Formula & Space group & Method & Result \\
\hline
YZrSbO$_{6}$ & P$\bar{3}$1c & r2SCAN & electron DOS mass m$_{de}$ 1.3 m_e; effective conduction band density of states (300 K) 3.8e+19 per cm³; energy separation to the next conduction band 0.05 eV; effective mass of a hole (m*$_{h}$) 5.2 m_e; hole density-of-states effective mass 15 m_e; effective density of states for holes at T = 300 K 1.4e+21 per cm³ \\
LiYHf$_{2}$N$_{4}$ & Cmcm & r2SCAN & electron DOS mass m$_{de}$ 0.49 m_e; effective conduction band density of states (300 K) 8.6e+18 per cm³; energy separation to the next conduction band 0.59 eV; effective mass of a hole (m*$_{h}$) 0.96 m_e; hole density-of-states effective mass 1.4 m_e; effective density of states for holes at T = 300 K 4.3e+19 per cm³ \\
K$_{2}$AcReN$_{4}$ & I$\bar{4}$ & r2SCAN & electron DOS mass m$_{de}$ 0.88 m_e; effective conduction band density of states (300 K) 2.1e+19 per cm³; energy separation to the next conduction band 1.10 eV; effective mass of a hole (m*$_{h}$) 2.9 m_e; hole density-of-states effective mass 8.3 m_e; effective density of states for holes at T = 300 K 6e+20 per cm³ \\
cesium trifluoride (CsF$_{3}$) & R$\bar{3}$m & r2SCAN & electron DOS mass m$_{de}$ 25 m_e; effective conduction band density of states (300 K) 3.2e+21 per cm³; effective mass of a hole (m*$_{h}$) 10 m_e; hole density-of-states effective mass 31 m_e; effective density of states for holes at T = 300 K 4.4e+21 per cm³; splitting of the top two valence bands 0.00 eV \\
C$_{8}$H$_{16}$F$_{4}$O$_{2}$Te & P$\bar{1}$ & r²SCAN+rVV10 & electron DOS mass m$_{de}$ 7.9 m_e; effective conduction band density of states (300 K) 5.6e+20 per cm³; energy separation to the next conduction band 0.00 eV; effective mass of a hole (m*$_{h}$) 3.6 m_e; hole density-of-states effective mass 3.6 m_e; effective density of states for holes at T = 300 K 1.7e+20 per cm³ \\
K$_{2}$BeTe$_{2}$ & Ibam & r²SCAN+rVV10 & electron DOS mass m$_{de}$ 1.2 m_e; effective conduction band density of states (300 K) 3.3e+19 per cm³; energy separation to the next conduction band 0.61 eV; effective mass of a hole (m*$_{h}$) 2.0 m_e; hole density-of-states effective mass 3.9 m_e; effective density of states for holes at T = 300 K 2e+20 per cm³ \\
Na2CeI6 & R-3 & r²SCAN+rVV10 & electron DOS mass m$_{de}$ 36 m_e; effective conduction band density of states (300 K) 5.5e+21 per cm³; energy separation to the next conduction band 0.15 eV; effective mass of a hole (m*$_{h}$) 2.4 m_e; hole density-of-states effective mass 3.3 m_e; effective density of states for holes at T = 300 K 1.5e+20 per cm³ \\
RbAgMg$_{2}$F$_{6}$ & P4/mmm & r2SCAN & electron DOS mass m$_{de}$ 0.68 m_e; effective conduction band density of states (300 K) 1.4e+19 per cm³; energy separation to the next conduction band 4.32 eV; effective mass of a hole (m*$_{h}$) 4.2 m_e; hole density-of-states effective mass 9.1 m_e; effective density of states for holes at T = 300 K 6.9e+20 per cm³ \\
Sc2AlF9 & P-3m1 & r2SCAN & electron DOS mass m$_{de}$ 14 m_e; effective conduction band density of states (300 K) 1.4e+21 per cm³; energy separation to the next conduction band 0.00 eV; effective mass of a hole (m*$_{h}$) 3.9 m_e; hole density-of-states effective mass 17 m_e; effective density of states for holes at T = 300 K 1.7e+21 per cm³ \\
Ga$_{2}$Se$_{5}$ & I4/m & r²SCAN+rVV10 & electron DOS mass m$_{de}$ 0.93 m_e; effective conduction band density of states (300 K) 2.3e+19 per cm³; energy separation to the next conduction band 0.00 eV; effective mass of a hole (m*$_{h}$) 0.71 m_e; hole density-of-states effective mass 3.0 m_e; effective density of states for holes at T = 300 K 1.3e+20 per cm³ \\
CsRbBeI$_{4}$ & P2$_{1}$/m & r²SCAN+rVV10 & electron DOS mass m$_{de}$ 0.36 m_e; effective conduction band density of states (300 K) 5.5e+18 per cm³; energy separation to the next conduction band 0.19 eV; effective mass of a hole (m*$_{h}$) 1.2 m_e; hole density-of-states effective mass 4.5 m_e; effective density of states for holes at T = 300 K 2.4e+20 per cm³ \\
C$_{8}$H$_{8}$Br$_{2}$CoN$_{4}$ & I4$_{1}$22 & r²SCAN+rVV10 & electron DOS mass m$_{de}$ 21 m_e; effective conduction band density of states (300 K) 2.4e+21 per cm³; separation between the lowest conduction band and the next one of the same spin 0.51 eV; hole density-of-states effective mass 21 m_e; effective density of states for holes at T = 300 K 2.5e+21 per cm³; splitting between the top valence band and the next same-spin band 0.09 eV \\
Zn$_{2}$Mn$_{3}$O$_{8}$ & P6$_{3}$mc & r²SCAN+U & electron DOS mass m$_{de}$ 1.5 m_e; effective conduction band density of states (300 K) 4.7e+19 per cm³; separation between the lowest conduction band and the next one of the same spin 0.15 eV; absolute energy difference between the majority- and minority-spin conduction band edges 0.75 eV; effective mass of a hole (m*$_{h}$) 3.8 m_e; hole density-of-states effective mass 3.7 m_e \\
RaMnF$_{6}$ & R$\bar{3}$m & r²SCAN+U & electron DOS mass m$_{de}$ 7.6 m_e; effective conduction band density of states (300 K) 5.2e+20 per cm³; separation between the lowest conduction band and the next one of the same spin 0.00 eV; absolute energy difference between the majority- and minority-spin conduction band edges 0.70 eV; effective mass of a hole (m*$_{h}$) 5.2 m_e; hole density-of-states effective mass 6.8 m_e \\
C$_{14}$H$_{16}$N$_{8}$O$_{4}$Pt & P$\bar{1}$ & r²SCAN+rVV10 & electron DOS mass m$_{de}$ 8.5 m_e; effective conduction band density of states (300 K) 6.3e+20 per cm³; energy separation to the next conduction band 0.49 eV; hole density-of-states effective mass 20 m_e; effective density of states for holes at T = 300 K 2.2e+21 per cm³; splitting of the top two valence bands 0.37 eV \\
Cs3RbAg2F9 & P-3m1 & r2SCAN & electron DOS mass m$_{de}$ 9.5 m_e; effective conduction band density of states (300 K) 7.4e+20 per cm³; separation between the lowest conduction band and the next one of the same spin 0.00 eV; effective mass of a hole (m*$_{h}$) 4.1 m_e; hole density-of-states effective mass 5.5 m_e; effective density of states for holes at T = 300 K 3.3e+20 per cm³ \\
CsLu(BH$_{4}$)$_{4}$ & I4$_{1}$/a & r2SCAN & electron DOS mass m$_{de}$ 4.3 m_e; effective conduction band density of states (300 K) 2.2e+20 per cm³; energy separation to the next conduction band 0.00 eV; effective mass of a hole (m*$_{h}$) 9.6 m_e; hole density-of-states effective mass 12 m_e; effective density of states for holes at T = 300 K 1e+21 per cm³ \\
lithium magnesium germanate (Li$_{2}$MgGeO$_{4}$) & Pmn2$_{1}$ & r2SCAN & electron DOS mass m$_{de}$ 0.45 m_e; effective conduction band density of states (300 K) 7.6e+18 per cm³; energy separation to the next conduction band 2.67 eV; effective mass of a hole (m*$_{h}$) 4.7 m_e; hole density-of-states effective mass 5.7 m_e; effective density of states for holes at T = 300 K 3.4e+20 per cm³ \\
Sc$_{2}$Br$_{2}$Cl & C2/m & r²SCAN+rVV10 & electron DOS mass m$_{de}$ 3.8 m_e; effective conduction band density of states (300 K) 1.9e+20 per cm³; energy separation to the next conduction band 0.06 eV; effective mass of a hole (m*$_{h}$) 5.8 m_e; hole density-of-states effective mass 3.9 m_e; effective density of states for holes at T = 300 K 2e+20 per cm³ \\
Ca$_{3}$GaN$_{3}$ & Cmcm & r2SCAN & electron DOS mass m$_{de}$ 0.27 m_e; effective conduction band density of states (300 K) 3.6e+18 per cm³; energy separation to the next conduction band 1.04 eV; effective mass of a hole (m*$_{h}$) 0.75 m_e; hole density-of-states effective mass 1.5 m_e; effective density of states for holes at T = 300 K 4.6e+19 per cm³ \\
BiSeBr & Pnma & r²SCAN+rVV10 & electron DOS mass m$_{de}$ 0.98 m_e; effective conduction band density of states (300 K) 2.4e+19 per cm³; energy separation to the next conduction band 0.05 eV; effective mass of a hole (m*$_{h}$) 1.2 m_e; hole density-of-states effective mass 1.8 m_e; effective density of states for holes at T = 300 K 6.3e+19 per cm³ \\
SrCeVO$_{4}$ & I4mm & r²SCAN+U & electron DOS mass m$_{de}$ 2.3 m_e; effective conduction band density of states (300 K) 8.7e+19 per cm³; separation between the lowest conduction band and the next one of the same spin 0.91 eV; effective mass of a hole (m*$_{h}$) 29 m_e; hole density-of-states effective mass 21 m_e; effective density of states for holes at T = 300 K 2.4e+21 per cm³ \\
Cs$_{2}$KMg$_{2}$F$_{7}$ & I4/mmm & r2SCAN & electron DOS mass m$_{de}$ 1.5 m_e; effective conduction band density of states (300 K) 4.6e+19 per cm³; energy separation to the next conduction band 0.06 eV; effective mass of a hole (m*$_{h}$) 3.6 m_e; hole density-of-states effective mass 6.8 m_e; effective density of states for holes at T = 300 K 4.5e+20 per cm³ \\
Ba$_{3}$SnCl$_{8}$ & I4/mmm & r²SCAN+rVV10 & electron DOS mass m$_{de}$ 4.3 m_e; effective conduction band density of states (300 K) 2.2e+20 per cm³; energy separation to the next conduction band 0.19 eV; effective mass of a hole (m*$_{h}$) 2.0 m_e; hole density-of-states effective mass 3.2 m_e; effective density of states for holes at T = 300 K 1.5e+20 per cm³ \\
Ba$_{4}$GaTaO$_{8}$ & Cmmm & r2SCAN & electron DOS mass m$_{de}$ 0.81 m_e; effective conduction band density of states (300 K) 1.8e+19 per cm³; energy separation to the next conduction band 0.36 eV; effective mass of a hole (m*$_{h}$) 2.3 m_e; hole density-of-states effective mass 7.1 m_e; effective density of states for holes at T = 300 K 4.7e+20 per cm³ \\
Sm$_{5}$As$_{2}$O$_{10}$Cl & C2/m & r2SCAN & electron DOS mass m$_{de}$ 0.85 m_e; effective conduction band density of states (300 K) 2e+19 per cm³; energy separation to the next conduction band 0.15 eV; effective mass of a hole (m*$_{h}$) 5.3 m_e; hole density-of-states effective mass 8.6 m_e; effective density of states for holes at T = 300 K 6.3e+20 per cm³ \\
KNaAuSb & Amm2 & r²SCAN+rVV10 & electron DOS mass m$_{de}$ 0.30 m_e; effective conduction band density of states (300 K) 4.1e+18 per cm³; energy separation to the next conduction band 0.48 eV; effective mass of a hole (m*$_{h}$) 0.96 m_e; hole density-of-states effective mass 0.90 m_e; effective density of states for holes at T = 300 K 2.1e+19 per cm³ \\
CsMgInCl$_{6}$ & P312 & r²SCAN+rVV10 & electron DOS mass m$_{de}$ 0.89 m_e; effective conduction band density of states (300 K) 2.1e+19 per cm³; energy separation to the next conduction band 2.07 eV; effective mass of a hole (m*$_{h}$) 6.4 m_e; hole density-of-states effective mass 24 m_e; effective density of states for holes at T = 300 K 2.9e+21 per cm³ \\
Mg$_{2}$SiTe$_{4}$ & I$\bar{4}$2m & r²SCAN+rVV10 & electron DOS mass m$_{de}$ 0.65 m_e; effective conduction band density of states (300 K) 1.3e+19 per cm³; energy separation to the next conduction band 1.13 eV; effective mass of a hole (m*$_{h}$) 1.2 m_e; hole density-of-states effective mass 3.5 m_e; effective density of states for holes at T = 300 K 1.7e+20 per cm³ \\
BaPu$_{2}$Se$_{4}$ & Cmcm & r²SCAN+rVV10 & electron DOS mass m$_{de}$ 0.73 m_e; effective conduction band density of states (300 K) 1.6e+19 per cm³; separation between the lowest conduction band and the next one of the same spin 0.10 eV; absolute energy difference between the majority- and minority-spin conduction band edges 0.20 eV; effective mass of a hole (m*$_{h}$) 18 m_e; hole density-of-states effective mass 6.4 m_e \\
SrSnF6 & Fm-3m & r2SCAN & electron DOS mass m$_{de}$ 0.72 m_e; effective conduction band density of states (300 K) 1.5e+19 per cm³; energy separation to the next conduction band 3.43 eV; effective mass of a hole (m*$_{h}$) 7.9 m_e; hole density-of-states effective mass 26 m_e; effective density of states for holes at T = 300 K 3.2e+21 per cm³ \\
C16H13N3O5S & P-1 & r²SCAN+rVV10 & electron DOS mass m$_{de}$ 5.5 m_e; effective conduction band density of states (300 K) 3.2e+20 per cm³; energy separation to the next conduction band 0.00 eV; hole density-of-states effective mass 15 m_e; effective density of states for holes at T = 300 K 1.5e+21 per cm³; splitting of the top two valence bands 0.00 eV \\